First-principles data

According to DFT (PBEsol), ScPd14Zn [P4/mmm] has an electronic DOS in a window of about ±0.4 eV centered on the Fermi energy of 1.073 states/eV per atom, a Hill-averaged shear modulus GH of 59.09 GPa, an isotropic Young's modulus in the Voigt–Reuss–Hill (VRH) scheme of 160.6 GPa, a C11 of 292.0 GPa, a C12 of 113.5 GPa and a C13 of 165.0 GPa.
At the HISS level, a Vac(Y)^0 center (14-fold site) in Y3Cu2Al [P4/mmm] (periodic cell with 24 atoms) shows an electronic DOS in a window of about ±0.4 eV centered on the Fermi energy of 0.470 states/eV per atom.
At the BEEF-vdW level, a Vac(Ti)^0 center in LaTi2Ir2 [I4/mmm] (periodic cell with 25 atoms) shows an electronic DOS in a window of about ±0.4 eV centered on the Fermi energy of 0.931 states/eV per atom.
At the HSE06+D3(BJ) level, a Zn(Au) center in gold difluoride [Cmce] (1 out of 8) shows an electronic DOS in a window of about ±0.4 eV centered on the Fermi energy of 0.199 states/eV per atom.
According to DFT-LDA, a neutral V-on-Au antisite in Ag2AuVS4 [I-42m] (32-atom cell) has an electronic DOS in a window of about ±0.4 eV centered on the Fermi energy of 0.350 states/eV per atom, a spin polarization near the Fermi level of 60.05 %, a M_tot per cell of 3.793 μB and a highest spin moment of any atom of 2.079 μB.
According to r2SCAN+rVV10, a H(i)^0 center in Hf3Zr2C5 [I4/mmm] (periodic cell with 50 atoms) has an electronic DOS in a window of about ±0.4 eV centered on the Fermi energy of 0.131 states/eV per atom.
According to DFT (PBEsol), an Al(Co) center (next to 6 Co, 3 Cu and 3 Ni) in Co4NiCu [R3] (1 out of 16) has an electronic DOS in a window of about ±0.4 eV centered on the Fermi energy of 1.045 states/eV per atom, a spin polarization near the Fermi level of -61.56 % and a highest spin moment of any atom of 1.656 μB.
At the HSE06 hybrid DFT level, a Vac(W)^0 center in TiWPt2Si4 [P4/mmm] (periodic cell with 32 atoms) shows an electronic DOS in a window of about ±0.4 eV centered on the Fermi energy of 0.371 states/eV per atom.
At the HSE06 hybrid DFT level, a neutral Pd-on-Ga antisite (4-fold site) in BaPtPd2Ga4 [R-3m] (32-atom cell) shows an electronic DOS in a window of about ±0.4 eV centered on the Fermi energy of 0.300 states/eV per atom.
According to HISS, Lu substituting for Ta in Ta2Si [I4/mcm] (1 in 16) has an electronic DOS in a window of about ±0.4 eV centered on the Fermi energy of 0.404 states/eV per atom.
According to DFT (PBEsol), an Y(Al)^0 center in MgY2AlN [P4/mmm] (periodic cell with 30 atoms) has an electronic DOS in a window of about ±0.4 eV centered on the Fermi energy of 0.544 states/eV per atom.
At the DFT-LDA level, Ti substituting for W in WB2 [R-3m] (12.5% Ti) shows an electronic DOS in a window of about ±0.4 eV centered on the Fermi energy of 0.269 states/eV per atom.
According to r2SCAN meta-GGA, SrCu3 [R-3m] has an electronic DOS in a window of about ±0.4 eV centered on the Fermi energy of 0.376 states/eV per atom.
According to rVV10, 4H-niobium diselenide [P-6m2] has an electronic DOS in a window of about ±0.4 eV centered on the Fermi energy of 0.763 states/eV per atom.
At the r2SCAN meta-GGA level, Y2AlCo2Ir [C2/m] shows an electronic DOS in a window of about ±0.4 eV centered on the Fermi energy of 0.947 states/eV per atom and a mixing energy relative to Y2AlCo3 and Y2AlIr3 in the R-3m structure of -26.28 meV atom⁻¹.
At the r2SCAN meta-GGA level, Ti substituting for Zr in ZrPd2Cu [Pmmn] (1 in 8) shows an electronic DOS in a window of about ±0.4 eV centered on the Fermi energy of 0.425 states/eV per atom.